Computed values

| Crystal | System | Method | Remark | Result |
|---|---|---|---|---|
| amorphous InGaZnO4 with 6.9 OH per nm² | Zr atom (bonded to 3 N and 5 C, and to O of the surface) of intact adsorbed ZrCp(NMe2)3, coverage 0.86 per nm² | PBEsol ΔSCF on r²SCAN+rVV10 geometries | its lab check passed, but had no case like this; one small patch, and a learned potential made the glass; the surface is metastable, as it has a lower form; its calibration, in a metal, may not carry over; at best metastable, as a reacted form is lower; less sure for a transition metal in a compound | Zr 3d5/2 XPS peak position on a binding-energy scale zeroed at the adsorbate-free surface's vacuum level and calibrated with one measured line 186.15 eV |
| uncovered (111) face of CoSi2 with a terminal silicon–cobalt–silicon trilayer | Zr atom (bonded to 4 Cl, and to Co and 2 Si of the surface) of intact adsorbed ZrCl4, coverage 0.91 per nm² | r²SCAN ΔSCF on r²SCAN+rVV10 geometries | its lab check passed, but had no case like this; its calibration, in a metal, may not carry over; at best metastable, as a reacted form is lower; less sure for a transition metal in a compound | Zr 3d5/2 binding energy (referenced to the Fermi level, calibrated to one measured line) 180.74 eV |
| bare (100) face of ZrN | surface Zr atom (bonded to 5 N; 0.1 Å below the surface's top heavy atom; one of 13 alike) | PBEsol ΔSCF on r²SCAN+rVV10 geometries | its lab check passed, but had no case like this; its calibration, in a metal, may not carry over | Zr 3d5/2 binding energy (referenced to the Fermi level, calibrated to one measured line) 179.75 eV |
| (0001) surface of β-Si3N4 with NH2 and NH coverages of 6.0 and 6.0 nm⁻² | Zr atom (in C9H17N2Zr; bonded to 2 N and 5 C, and to N of the surface) of the adsorbed product of the step N-H* + ZrCp(NMe2)3 → N-Zr(C5H5)(NMe2)2* + HNMe2, coverage 0.67 per nm² | PBEsol ΔSCF on r²SCAN+rVV10 geometries | its lab check passed, but had no case like this; its calibration, in a metal, may not carry over; the product may have lower forms; less sure for a transition metal in a compound | Zr 3d5/2 XPS peak position on a binding-energy scale zeroed at the adsorbate-free surface's vacuum level and calibrated with one measured line 184.36 eV |